Computed values

According to rev-vdW-DF2, AlH(CH₃)₂* → AlH(CH₃)* + CH₃* on the (110) face of NiAl, Al/Ni-terminated, with 3.2 CH₂CHCH₂ nm⁻² preadsorbed (in-plane cell area 0.94 nm²) (remark: this method puts whole depositions too far uphill) has a reaction energy at infinite separation of the adsorbed species of 0.13 eV.
At the optB88-vdW//rev-vdW-DF2 level, the dissociation step *CHC(O)CCHCO → *CHCC(CH)O + *CO on the (100) facet of Ir (remark: not checked against measurements) shows a reaction energy at infinite separation of the adsorbed species of -0.91 eV.
According to ωB97M-V//r²SCAN+rVV10, the ligand transfer F* + CF3COOH → CF3COO* + HF, which hands CF3COO to a top Hf atom (originally bonded to 5 F and 3 O) on HfO₂(1̄11) (monoclinic, fluorinated surface, 18.3 F/nm²) (surface area of 1.31 nm² per cell) (remark: not checked against measurements; the ligand ends on another atom; the starting site has a lower form; the surface is metastable, as it has a lower form) has an E_rxn, isolated reactants to isolated products of -0.44 eV.
According to RPBE//rev-vdW-DF2, the reaction Ni(iPr-amd)2* + H* → Ni(iPr-amd)* + HiPr-amd* on Ni/Si-terminated NiSi(010) (axes b < a < c) (HiPr-amd: N,N'-diisopropylacetamidine, iPr-amd: N,N'-diisopropylacetamidinate) (remark: this method puts whole depositions too far uphill; the surface itself rearranges; may include a sideways shift of the top layer, which this method favours) has a reaction energy at infinite separation of the adsorbed species of -2.43 eV.
At the r²SCAN+rVV10//rev-vdW-DF2 level, the loss of the acac ligand from Rh(acac)* to give Rh* and acac* on Rh(100) (acac: acetylacetonate) (remark: this method puts whole depositions too far uphill) shows a reaction energy at infinite separation of the adsorbed species of 0.14 eV.
At the RPBE//rev-vdW-DF2 level, dissociation of adsorbed CH₃N(CH₃)CH₂CH₂ into CH₃N(CH₃)CHCH₂* and H* on Al-terminated Ni₂Al₃(101̄1) (remark: not checked against measurements) shows a reaction energy at infinite separation of the adsorbed species of 0.02 eV.
At the PBE0-D3(BJ) on r²SCAN+rVV10 geometries level, the reaction Ta-N + NH3 → Ta-NH2 + H-N of one molecule with one Ta-N bond in glassy Ta₃N₅ (lowest located in a site search for this bond type) (remark: the same calculation in r2SCAN+rVV10 missed its lab check on reaction energies; a learned potential made the glass; the search is unsure in glasses with a metal; the attacked bond doesn't fully break) shows an energy of reaction from the separated gas molecule and glass, negative when energetically favored of -0.94 eV.
According to rev-vdW-DF2, the reaction H2O* + I* → HI* + OH* on Al-terminated D023-ZrAl3(110) (remark: not checked against measurements) has a reaction energy at infinite separation of the adsorbed species of 0.50 eV.
According to r²SCAN+rVV10, the reaction CH3* + H* → CH4(g) (recombinative desorption) at the two atoms of one dimer (Ge-CH3 and Sn-H) on otherwise clean germanium (001)-(2×1) surface (A = 2.56 nm² per surface cell) (remark: not checked against measurements; the surface rearranged as it relaxed) has a reaction energy including product desorption of 0.51 eV, a reaction energy to the adsorbed products, before desorption of 0.32 eV and a product desorption energy of 0.19 eV.
According to r²SCAN+rVV10//rev-vdW-DF2, the reaction cyclo[C(CH2CH3)(SiH3)CHCHCHCH]* → (EtCp)* + SiH3* on Co/Si-terminated CoSi2(110) (remark: not checked against measurements) has a reaction energy at infinite separation of the adsorbed species of -0.72 eV.
At the RPBE//rev-vdW-DF2 level, the reaction Al(hfac)* → Al* + hfac* on Al-terminated θ-CuAl2(001) precovered with 8.2 F per nm² (1.83 nm² cell, hfac: hexafluoroacetylacetonate) (remark: this method puts whole depositions too far uphill; the surface itself rearranges; the layer rearranges into a lower form than its reference; an adsorbed state may be short-lived; may include a further rebuilding of the surface) shows a reaction energy at infinite separation of the adsorbed species of 0.54 eV.
According to RPBE//r²SCAN+rVV10, the etch step (*O)(*Si)(*SiF)SiF + F(g) → (*O)(*Si)SiF2 + *SiF• (F• breaking the Si-Si dimer bond; O inserted in one of its back bonds) on Si(100)-(2×1) surface with every surface dimer terminated by one F per atom (surface area of 1.18 nm² per cell) (remark: not checked against measurements) has a ΔE from the separated reactants to the product of -3.85 eV.
At the r²SCAN+rVV10//rev-vdW-DF2 level, scission of a ring bond in cyclo[CCHCH(O)CHCH]*, yielding CHCCHCHCHO*, on Pt(111) (remark: not checked against measurements) shows a reaction energy at infinite separation of the adsorbed species of -0.57 eV.
According to RPBE//rev-vdW-DF2, the dissociation of adsorbed N₂H₄ into adsorbed NH₂NH and H on CH₂CHCHCH₂-precovered Ru(0001) (2.0 CH₂CHCHCH₂ per nm²) (in-plane cell area 1.02 nm²) (remark: not checked against measurements) has a reaction energy at infinite separation of the adsorbed species of -0.61 eV.
At the RPBE//rev-vdW-DF2 level, the reaction Ti(N(CH3)2)2Cl* → Ti(N(CH3)2)Cl* + N(CH3)2* on Si/Ti-terminated Ti5Si3(0001) (remark: this method puts whole depositions too far uphill; the program warned about an electronic state) shows a reaction energy at infinite separation of the adsorbed species of 0.14 eV.
At the RPBE//rev-vdW-DF2 level, the reaction CHCHCCC* → CHCHC* + C2* on Al/Cu-terminated η2-CuAl(001) (axes b < c < a) (remark: not checked against measurements) shows a reaction energy at infinite separation of the adsorbed species of 1.02 eV.
According to r²SCAN+rVV10, the reaction Ti-O + CH3OH → Ti-OCH3 + H-O of one molecule with one Ti-O bond in glassy TiO₂ (attack on Ti bonded to 6 O, cleaving one typical 1.95 Å bond to O that links 3 Ti, at 107° and 135° to that bond) (remark: this method missed its lab check on reaction energies; a learned potential made the glass; other bonds change too; the search is unsure in glasses with a metal; the attacked bond doesn't fully break) has an energy of reaction from the separated gas molecule and glass, negative when energetically favored of 2.47 eV.
According to rev-vdW-DF2//r²SCAN+rVV10, the reaction (O)2Zr(NMe2)2* + H2O → (O)2Zr(NMe2)(OH)* + HNMe2 (co-reactant's ligand exchange; following O-H* + Zr(NMe2)4 → O-Zr(NMe2)3* + HNMe2 and then O-H* + O-Zr(NMe2)3* → (O)2Zr(NMe2)2* + HNMe2; the grafted Zr is bonded to two O and one OH of the surface) on a-SiO₂ (4.1 OH/nm²) (in-plane supercell area of 1.45 nm²) (remark: not checked against measurements; one patch of a glass that a learned potential made) has an E(separated products) − E(separated reactants) of -0.49 eV, a ΔE from infinitely separated reactants to infinitely separated products for the best of the sites tested of -0.59 eV, an energy change on going from infinitely separated reactants to surface-bound products, before any desorb of -1.57 eV and a gaseous product desorption energy of 1.07 eV.
According to RPBE//rev-vdW-DF2, the elementary step CO₂* → CO* + O* on Si-terminated MoSi₂(112) (tetragonal phase) at an initial O* coverage of 12.1 nm⁻² (in-plane cell area 1.24 nm²) (remark: not checked against measurements; the surface itself rearranges; the layer rearranges into a higher form than its reference, and a lower one may exist; the layer has a lower arrangement that the search missed; may include a further rebuilding of the surface) has a reaction energy at infinite separation of the adsorbed species of -0.41 eV.
At the rev-vdW-DF2 level, N₂H₄* → 2 NH₂* on N(CH₃)₂-precovered Mo(110) (2.7 N(CH₃)₂/nm²) (in-plane cell area 1.12 nm²) (remark: not checked against measurements) shows a reaction energy at infinite separation of the adsorbed species of -2.96 eV.
According to optB88-vdW//rev-vdW-DF2, bromine transfer from adsorbed SiBrI to the Si-terminated HfSi(210) surface (b < c < a setting) to form adsorbed SiI (remark: not checked against measurements) has a reaction energy at infinite separation of the adsorbed species of -0.24 eV.
At the r²SCAN on r²SCAN+rVV10 geometries level, the reaction Ga-O + HBr → Ga-Br + H-O of one molecule with one Ga-O bond in glassy InGaZnO₄ (one site chosen for a low-lying TS, bond length 1.87 Å, attacked Ga neighbors: 5 O, leaving O neighbors: 2 Ga + 1 Zn, angles to the bond: 115°, 123°) (remark: the same calculation in r2SCAN+rVV10 missed its lab check on reaction energies; a learned potential made the glass; other bonds change too; the search is unsure in glasses with a metal; the molecule falls apart with no barrier; the attacked bond doesn't fully break; includes a lasting rearrangement of the glass) shows an energy of reaction from the separated gas molecule and glass, negative when energetically favored of 0.08 eV.
At the r²SCAN+rVV10//rev-vdW-DF2 level, *MoCl₅ + *SiH₃ → *MoCl₄ + *SiH₃Cl on Si-terminated Mo₅Si₃(110) (remark: this method puts whole depositions too far uphill; a bond is so stretched that an adsorbate may be little more than its pieces) shows a reaction energy at infinite separation of the adsorbed species of -0.31 eV.
According to r²SCAN+rVV10//rev-vdW-DF2, the reaction Ta(HN(CH3)2)(N(CH3)2)4(NH)* → Ta(N(CH3)2)4(NH)* + HN(CH3)2* on N-terminated ε-TaN(10-11) (remark: this method puts whole depositions too far uphill) has a reaction energy at infinite separation of the adsorbed species of -3.20 eV.
According to r²SCAN+rVV10, the reaction O-H* + O-ZrBr3* → (O)2ZrBr2* + HBr (later ligand exchange; following O-H* + ZrBr4 → O-ZrBr3* + HBr; the grafted Zr is bonded to two O and one OH of the surface) on hydroxylated monoclinic ZrO₂(1̄11) with 4.5 bridging OH/nm² (A = 1.33 nm² per surface cell) (remark: not checked against measurements; may be largely strain; the initial surface has a lower form) has a reaction energy including product desorption of 1.97 eV and a reaction energy to the adsorbed products, before desorption of 1.40 eV.
According to RPBE//rev-vdW-DF2, the reaction Hf(NH)F3* → Hf(NH)F2* + F* on Hf/N-terminated HfN(100) (remark: this method puts whole depositions too far uphill) has a reaction energy at infinite separation of the adsorbed species of 0.28 eV.
According to r²SCAN on r²SCAN+rVV10 geometries, the reaction In-O + H2S → In-SH + H-O of one molecule with one In-O bond in amorphous In2O3 (at one 2.32 Å bond picked for a low product, with the attacked In bonded to 5 O, and the leaving O to 4 In at angles of 90°, 105° and 135° to the bond) (remark: the same calculation in r2SCAN+rVV10 missed its lab check on reaction energies; a learned potential made the glass; other bonds change too; the search is unsure in glasses with a metal; the molecule falls apart with no barrier; includes a lasting rearrangement of the glass) has an energy of reaction from the separated gas molecule and glass, negative when energetically favored of 1.30 eV.
According to rev-vdW-DF2, the reaction Ru(C2H5)Cl3* + H* → RuCl3* + C2H6* on Al/Ru-terminated RuAl(110) (remark: this method puts whole depositions too far uphill) has a reaction energy at infinite separation of the adsorbed species of 0.55 eV.
According to PBE0-D3(BJ) on r²SCAN+rVV10 geometries, the reaction Ca-O + HF → Ca-F + H-O of one molecule with one Ca-O bond in glassy CaMgSi₂O₆ (single typical site, bond length 2.43 Å, first shell of target Ca: 7 O, of leaving O: 1 Si and 3 Ca, angles to the bond at O: 105°, 110°, 117°) (remark: the same calculation in r2SCAN+rVV10 missed its lab check on reaction energies; a learned potential made the glass; other bonds change too; the search is unsure in glasses with a metal) has an energy of reaction from the separated gas molecule and glass, negative when energetically favored of -0.10 eV.